Computed values

| compound | symmetry | case | functional | remark | result |
|---|---|---|---|---|---|
| cubic calcium fluoride | - | La-for-Ca substitution next to a native F interstitial (La_Ca–F_i) | hybrid DFT (HSE06) | the host may rearrange around La_Ca–F_i(-1) | binding energy of the complex ((La_Ca–F_i)^1- from La_Ca^0 + F_i^1-, positive = bound) 0.44 eV |
| PtPS | Pbcn | - | r2SCAN+rVV10 | - | exfoliation energy (E_exf) 25.8 meV/Å²; energy cost per atom of exfoliating a layer 69 meV/atom; monolayer IP 6.16 eV |
| CMg4N4 (102) | #62 | outermost layer N (out of MgCN5), subsurface C (out of MgC), Mg (out of MgC), Mg, MgN, MgCN4 (out of MgCN5) and 2 N | DFT (r2SCAN) | - | surface relaxation Δz of the outer N atoms (relative to the slab center, outward positive) -1.69 Å |
| BaCa2MgO8Si2 | #147 | N-for-O substitution (NO), Wyckoff site 6g, x = 0.12, y = 0.35, z = 0.68 | hybrid DFT (HSE06) | - | (1+/0) charge transition level above the VBM 1.23 eV; (1+/0) charge transition level below the CBM 5.70 eV; (0/1−) charge transition level above the VBM 2.50 eV; (0/1−) charge transition level below the CBM 4.43 eV |
| CdIn4P4Se | #160 | F-for-Se substitution (FSe), at the chemical potential limit most favorable to the defect | r2SCAN+rVV10 with HSE06 band edges | further charges may be stable | ΔEf(q = +1) with the Fermi energy at the VBM 0.21 eV; ΔEf(q = -1) with the Fermi energy at the VBM 2.27 eV |
| Ba4Zr3O10 (barium zirconium oxide) | #139 | (001) facet, outermost layer O, subsurface Ba, from the bulk band edges | DFT (r2SCAN) | - | electron affinity (EA) 0.3 eV |
| barium hexafluoroantimonate | #2 | neutral F monovacancy (VF), F-rich chemical potentials, position 2i, (x, y, z) = (0.24, 0.4, 0.55) | r2SCAN+rVV10 | - | unrelaxed formation energy E_f 4.11 eV; change in total magnetization 1 μB |
| Co3Cr4O24P6 (010) | #2 | outermost layer O (out of CrO3), subsurface CrO2 (out of CrO3) and P | r2SCAN+U | - | energy of occupied surface states above the valence band maximum 0.34 eV; offset of the empty surface band minimum below the bulk CBM 0.50 eV; direction-averaged surface stress (tensile positive) 1.5 N/m |
| gallium(III) arsenide | - | Be-for-Ga substitution next to a C-for-As substitution (BeGa–CAs) | DFT (r2SCAN) | - | binding energy of the complex ((Be_Ga–C_As)^2- from Be_Ga^1- + C_As^1-, positive = bound) -0.52 eV |
| NdAuSb | P63/mmc | (0001) surface, ending in half a plane of Nd over Sb | DFT (r2SCAN) | - | surface energy σ 1.1 J m-2 |
| AsCuGa2Se2 | #119 | Si-for-Ga substitution (SiGa) | r2SCAN with HSE06 band edges | - | (1+/0) charge transition level above the VBM 0.88 eV; (1+/0) charge transition level below the CBM 0.01 eV |
| α-quartz silicon dioxide | - | As-for-Si substitution next to a C-for-Si substitution (AsSi–CSi) | hybrid DFT (HSE06) | the host may rearrange around As_Si–C_Si(-1) | total spin moment for q = -1 0 μB |
| tilasite (AsCaFMgO4) | - | N-for-O substitution (NO), at (0.11, 0.22, 0.62), Wyckoff 8f | hybrid DFT (HSE06) | - | (1+/0) charge transition level above the VBM 1.62 eV; (1+/0) charge transition level below the CBM 4.70 eV; (0/1−) charge transition level above the VBM 2.90 eV; (0/1−) charge transition level below the CBM 3.42 eV |
| Ba4OP2 (110) | #64 | outermost layer half a plane of O, subsurface P | r2SCAN+rVV10 | - | direction-averaged surface stress (tensile positive) 0.1 N/m |
| α-uranyl hydroxide (001) | - | outermost layer OH, subsurface O, from the bulk band edges | hybrid DFT (HSE06) | - | E_vac − E_VBM 8.2 eV |
| lithium cuprate (011) | #71 | outermost layer Li, subsurface O | DFT (r2SCAN) | - | direction-averaged surface stress (tensile positive) -0.1 N/m |
| YbHgSn | P63mc | neutral Hg vacancy, Hg-rich | DFT (r2SCAN) | - | unrelaxed formation energy E_f 0.91 eV; change in total magnetization 0.0 μB |
| Ca3YSe4 (calcium yttrium selenide) | #65 | (201) facet, outermost layer Ca3YSe4, subsurface Ca3YSe4 | r2SCAN+rVV10 | - | work function 2.3 eV |
| Ni3Cu intermetallic | #12 | (001) facet, outermost layer half a plane of Cu, subsurface Ni | DFT (r2SCAN) | - | work function 4.6 eV |
| Cu2Zn0.5Fe0.5SnS4 | #121 | random mixed crystal | DFT (r2SCAN) | - | site-averaged size of the atomic-sphere spin moment on iron 3.22 μB |
| ZnIn2SnP4 (zinc indium tin phosphide) | #121 | Zn monovacancy (VZn), at the chemical potential limit most favorable to the defect | r2SCAN with HSE06 band edges | further charges may be stable | ΔHf (EF = E_VBM + Eg/2) 2.11 eV |
| IGZO | #10 | Li-for-Zn substitution next to a W-for-In substitution (LiZn–WIn), chemically ordered alloy | DFT (r2SCAN) | W_In(+3) may not be converged | binding energy of the complex ((Li_Zn–W_In)^2+ from Li_Zn^1- + W_In^3+, positive = bound) 1.03 eV |
| ordered MgTe0.25Se0.5S0.25 | #115 | S monovacancy (VS) | r2SCAN+rVV10 with HSE06 band edges | - | (2+/1+) charge transition level above the VBM 1.12 eV; (2+/1+) charge transition level below the CBM 1.74 eV; (1+/0) charge transition level above the VBM 1.20 eV; (1+/0) charge transition level below the CBM 1.66 eV |
| monoclinic zirconium oxide | - | Co-for-Zr substitution (CoZr) | hybrid DFT (HSE06) | - | (2+/1−) charge transition level above the VBM 0.83 eV; (2+/1−) charge transition level below the CBM 4.37 eV; (1−/2−) charge transition level above the VBM 1.93 eV; (1−/2−) charge transition level below the CBM 3.28 eV |
| As4Ca5P4 (110) | #12 | outermost layer P, subsurface As | DFT (r2SCAN) | - | direction-averaged surface stress (tensile positive) 1.1 N/m |
| GaAl2As3 | Cc | O on As's site, site 4a at 0.37 0.25 0.63 | hybrid DFT (HSE06) | further charges may be stable | (1+/1−) charge transition level above the VBM 1.25 eV; (1+/1−) charge transition level below the CBM 0.82 eV |
| W3Fe3N (tungsten iron nitride) | #227 | dilute Ag dopant | DFT (r2SCAN) | it replaces W; with a chemical potential of 0.0 eV for the replaced atom | ΔH_sol (elemental solute reference) 1.64 eV |
| long-period superstructure epsilon-Cu3Sn (130) | - | outermost layer half a plane of Cu2Sn2, subsurface Cu3Sn, 4 Cu and Cu2Sn2 | DFT (r2SCAN) | - | work function 4.5 eV |
| ordered Mg0.25Cd0.75Te | #38 | self-localized hole | r2SCAN+rVV10 | no self-trapped carrier was found | trapping energy 0.00 eV |
| monoclinic GaAlO3 | C2/m | Mg on Ga's site | hybrid DFT (HSE06) | further charges may be stable | photoluminescence linewidth at 300 K for recombination of a conduction-band electron with the defect in charge state 0 0.78 eV |
| h-boron nitride | - | C-for-N substitution (CN) | r2SCAN+rVV10 with HSE06 band edges | further charges may be stable | zero-phonon line for electron capture in charge state 0 2.98 eV; relaxation energy E_rel (electron capture, initial charge 0) 0.35 eV; mean phonon energy Eph for capture of an electron by the 0 charge state 163 meV; lower bound on the HR factor for electron capture at charge 0 2.1; classical electron capture barrier for charge state 0 4.94 eV; free-to-bound emission peak (radiative electron capture, initial q = 0) 2.63 eV |
| Gd3Y13O24 (gadolinium yttrium oxide) | #5 | (001) facet, outermost layer Gd3YO6, subsurface YO2, from the bulk band edges | hybrid DFT (HSE06) | - | electron affinity (EA) 0.1 eV |